According to r2SCAN+rVV10, I-42d ZnSnAs2(101) on Fdd2 PdF4(110) has a work of separation (WoS) of 1.36 J/m², a minimum distance across the interface d<sub>min</sub> of 1.94 Å and an interface dipole barrier of -3.73 eV.
At the r2SCAN with HSE06 band edges level, ZrRu on BAs(001) (remark: this method failed its lab check) shows an n-SBH of 0.81 eV and a p-SBH of 0.95 eV.
At the r2SCAN+rVV10 level, Mo0.75W0.25Te2 on WTeSe shows a binding energy per unit area of 17.41 meV/Å^2, a d<sub>int</sub> of 3.696 Å and an interfacial dipole step ΔV of -0.06 eV.
According to r2SCAN+rVV10, Pm-3m Pd3Sn(111) on I41/amd Sn(100) has a work of separation (WoS) of 1.99 J/m², a minimum distance across the interface d<sub>min</sub> of 2.70 Å and a contact potential difference of 0.63 eV.
At the r2SCAN with hybrid band edges level, a-Ti<sub>0.9</sub>La<sub>0.1</sub>O<sub>1.95</sub> on a 4H-SiC substrate (remark: a learned potential made the glass) shows a VBO (4H-SiC − Ti<sub>0.9</sub>La<sub>0.1</sub>O<sub>1.95</sub>) of 2.029 eV.
At the DFT-r2SCAN level, V<sub>2</sub>Ga<sub>5</sub> in contact with GaAs(110) shows a γ<sub>int</sub> of 1.12 J/m².
At the r2SCAN+rVV10 level, Pnma GeSe(001) on R-3m Sb2Te3(0001) shows a work of separation (WoS) of 0.26 J/m², a minimum distance across the interface d<sub>min</sub> of 3.22 Å and an interface dipole barrier of 0.07 eV.
At the DFT-r2SCAN level, ZrAs on SiGe(110) shows a γ<sub>int</sub> of 1.16 J/m².
At the DFT-r2SCAN level, ReO3 on α-Ga2O3(0001) shows a γ<sub>int</sub> of 0.09 J/m².
At the r2SCAN+rVV10 level, Pm-3m TiRu(100) on P21/c La2SiO5(010) (remark: this method failed a lab check: work of separation) shows a work of separation (WoS) of 1.58 J/m².
At the DFT-r2SCAN level, substitutional Mo on the Ti site at the TiSi(010)/Si(110) interface (0.8 x 10^14 cm^-2) (remark: the contact is strongly strained; an idealized interface; this method failed its lab check) shows a segregation energy from bulk TiSi of -0.27 eV.
According to DFT-r2SCAN, Ni<sub>3</sub>B in contact with N-terminated diamond(001) has a γ<sub>int</sub> of 3.56 J/m².
At the a dielectric-dependent hybrid + SOC level, a Ca0.5Sr0.5ZrO3/BaSn0.75Zr0.25O3 heterostructure, (001) orientation, at the in-plane lattice constant of BaSn0.75Zr0.25O3 shows a VBO (Ca0.5Sr0.5ZrO3 − BaSn0.75Zr0.25O3) of 0.025 eV, a calculated band gap E<sub>g</sub> of Ca0.5Sr0.5ZrO3 of 5.909 eV and a calculated band gap E<sub>g</sub> of BaSn0.75Zr0.25O3 of 4.646 eV.
At the r2SCAN+rVV10 level, the 2D heterostructure W<sub>0.5</sub>Mo<sub>0.5</sub>S<sub>2</sub>/PtSe<sub>2</sub> shows a binding energy per unit area of 15.95 meV/Å^2, a d<sub>int</sub> of 3.412 Å and an interfacial dipole step ΔV of 0.034 eV.
At the HSE06 + SOC level, an In<sub>0.125</sub>Ga<sub>0.875</sub>As<sub>0.5</sub>Sb<sub>0.5</sub>/InAs heterostructure, (001) orientation, at the in-plane lattice constant of InP shows a CBO (InAs − In<sub>0.125</sub>Ga<sub>0.875</sub>As<sub>0.5</sub>Sb<sub>0.5</sub>) of -0.604 eV, a VBO (In<sub>0.125</sub>Ga<sub>0.875</sub>As<sub>0.5</sub>Sb<sub>0.5</sub> − InAs) of 0.271 eV, a calculated band gap E<sub>g</sub> of In<sub>0.125</sub>Ga<sub>0.875</sub>As<sub>0.5</sub>Sb<sub>0.5</sub> of 0.652 eV and a calculated band gap E<sub>g</sub> of InAs of 0.319 eV.
According to r2SCAN+rVV10, cubic LaAlO<sub>3</sub>(110) grown on CoSi<sub>2</sub>(110) (remark: an idealized interface; this method failed its lab check) has a high-frequency (clamped-ion) inverse interface capacitance of 0.2 m²/F and an interface contribution to EOT (frozen ions) of 0.1 Å.